Computed values

Q: What does r²SCAN+rVV10 give for the reaction Br(g) → Br(surface) on InP(110) slab, initially bare, with Br surface coverage of 16.3 atoms per square nanometre (in-plane supercell area: 1.47 nm2) (remark: this method missed its lab check on metals; a lower structure may exist; a rebuilt layer, which a real surface needn't reach)?
A: The cumulative average reaction energy up to this coverage, starting from zero is -2.47 eV.

Task: estimate the HSE06//r²SCAN+rVV10 result for the reaction N(surface) + 3 HF(g) → 3 F(surface) + NH3(g) on GaN(10-10), bare before modification, with each of 6.1 N per nm² replaced by 3 F (in-plane supercell area: 0.99 nm2) (remark: not checked against measurements; a rebuilt layer, which a real surface needn't reach).
Answer: cumulative average reaction energy up to this coverage, starting from zero -2.83 eV and average reaction energy from 4.1 per nm² to this coverage -2.13 eV

Task: estimate the rev-vdW-DF2//r²SCAN+rVV10 result for the reaction O(surface) + F2(g) → 2 F(surface) + 1/2 O2(g) on fluorinated monoclinic ZrO2(001), with 7.5 bridging F per nm², after replacing 3.7 O per nm² by 2 F each (1.07 nm² cell) (remark: not checked against measurements).
Answer: cumulative average reaction energy up to this coverage, starting from zero -4.51 eV

Task: estimate the RPBE//r²SCAN+rVV10 result for the reaction HF(g) → F(surface) + 1/2 H2(g) on Ag(111) surface carrying 20.8 adsorbed fluorine atoms per nm², with no termination before adsorption (in-plane supercell area: 0.86 nm2) (remark: r2SCAN+rVV10 missed its lab check; a rebuilt layer, which a real surface needn't reach).
Answer: cumulative average reaction energy up to this coverage, starting from zero 0.81 eV

Task: estimate the rev-vdW-DF2//r²SCAN+rVV10 result for the reaction S(g) → S(surface) on initially adsorbate-free CoSi2(111) with an outermost Si-Co-Si trilayer, bearing 0.9 adsorbed S atoms per nm² (in-plane supercell area: 1.10 nm2) (remark: not checked against measurements).
Answer: cumulative average reaction energy up to this coverage, starting from zero -4.35 eV

Task: estimate the HSE06//r²SCAN+rVV10 result for the reaction 1/2 O2(g) → O(surface) on Ge(110)–H (one H per surface Ge) after uptake of 4.4 O per nm² (in-plane supercell area: 1.36 nm2) (remark: r2SCAN+rVV10 missed its lab check on metals).
Answer: cumulative average reaction energy up to this coverage, starting from zero -2.66 eV and average reaction energy from 1.5 per nm² to this coverage -2.71 eV

Q: What does RPBE//r²SCAN+rVV10 give for the reaction 1/2 O2(g) → O(surface) on restructured form of adsorbate-free C54-TiSi2(001) after adsorbing 11.5 O per nm² (in-plane supercell area: 1.57 nm2) (remark: not checked against measurements; a rebuilt layer, which a real surface needn't reach; r2SCAN+rVV10's magnetism here may be an artefact)?
A: The cumulative average reaction energy up to this coverage, starting from zero is -3.53 eV and the average reaction energy from 7.7 per nm² to this coverage is -3.52 eV.

Task: estimate the HSE06//r²SCAN+rVV10 result for the reaction H(g) → H(surface) on GaAs(110) slab, initially bare, with H surface coverage of 1.5 atoms per square nanometre (in-plane supercell area: 1.35 nm2) (remark: r2SCAN+rVV10 missed its lab check on metals).
Answer: cumulative average reaction energy up to this coverage, starting from zero -2.32 eV

Q: What does RPBE//r²SCAN+rVV10 give for the reaction 1/2 N2(g) → N(surface) on NiAl(110) slab, initially bare, with N surface coverage of 13.0 atoms per square nanometre (in-plane supercell area: 0.92 nm2) (remark: r2SCAN+rVV10 missed its lab check; a rebuilt layer, which a real surface needn't reach; its electronic state is in doubt; r2SCAN+rVV10's magnetism here may be an artefact)?
A: The cumulative average reaction energy up to this coverage, starting from zero is -0.13 eV and the average reaction energy from 8.7 per nm² to this coverage is -0.42 eV.

Task: estimate the rev-vdW-DF2//r²SCAN+rVV10 result for the reaction HCl(g) → HCl(surface, split or whole) on (001) surface of monoclinic WO3, bare at first, then loaded with 5.5 HCl per nm² (in-plane supercell area: 1.08 nm2) (remark: not checked against measurements).
Answer: cumulative average reaction energy up to this coverage, starting from zero -0.72 eV and average reaction energy from 3.7 per nm² to this coverage -0.66 eV

Q: What does RPBE//r²SCAN+rVV10 give for the reaction HF(g) → HF(surface, split or whole) on bare SrO-terminated tetragonal SrTiO3(001) after adsorption of 9.9 HF per nm² (in-plane supercell area: 1.21 nm2) (remark: not checked against measurements; a rebuilt layer, which a real surface needn't reach)?
A: The cumulative average reaction energy up to this coverage, starting from zero is -1.39 eV and the average reaction energy from 7.4 per nm² to this coverage is -1.03 eV.

Q: What does rev-vdW-DF2//r²SCAN+rVV10 give for the reaction O(surface) + H2S(g) → S(surface) + H2O(g) on initially bare anatase TiO2(001), after replacing 7.0 O per nm² by S (1.28 nm² cell) (remark: not checked against measurements; the starting surface has a lower form)?
A: The average reaction energy from 5.5 per nm² to this coverage is 0.31 eV.

Task: estimate the rev-vdW-DF2//r²SCAN+rVV10 result for the reaction 1/2 H2(g) → H(surface) on Ru(10-10) surface carrying 4.4 adsorbed hydrogen atoms per nm², with no termination before adsorption (in-plane supercell area: 0.92 nm2) (remark: r2SCAN+rVV10 missed its lab check; its electronic state is in doubt; r2SCAN+rVV10's magnetism here may be an artefact).
Answer: cumulative average reaction energy up to this coverage, starting from zero -0.56 eV and average reaction energy from 2.2 per nm² to this coverage -0.57 eV

Task: estimate the rev-vdW-DF2//r²SCAN+rVV10 result for the reaction Cl(g) → Cl(surface) on initially adsorbate-free p(2×2) buckled-dimer Si0.5Ge0.5(100), bearing 6.5 adsorbed Cl atoms per nm² (in-plane supercell area: 1.23 nm2) (remark: r2SCAN+rVV10 missed its lab check on metals; one random arrangement of the alloy).
Answer: cumulative average reaction energy up to this coverage, starting from zero -3.67 eV

Task: estimate the r²SCAN+rVV10 result for the reaction HF(g) → HF(surface, split or whole) on β-Si3N4(0001) precovered with 6.0 F nm⁻² and 6.0 NH nm⁻², with a further 4.0 HF nm⁻² adsorbed (in-plane supercell area: 1.50 nm2) (remark: not checked against measurements; a rebuilt layer, which a real surface needn't reach).
Answer: average reaction energy from 2.7 per nm² to this coverage -0.97 eV

Task: estimate the RPBE//r²SCAN+rVV10 result for the reaction H(surface) + HBr(g) → Br(surface) + H2(g) on diamond(100)-(2×1), with one H on each dimer atom, after replacing 1.0 H per nm² by Br (in-plane supercell area: 1.01 nm2) (remark: r2SCAN+rVV10 missed its lab check on metals).
Answer: cumulative average reaction energy up to this coverage, starting from zero 0.92 eV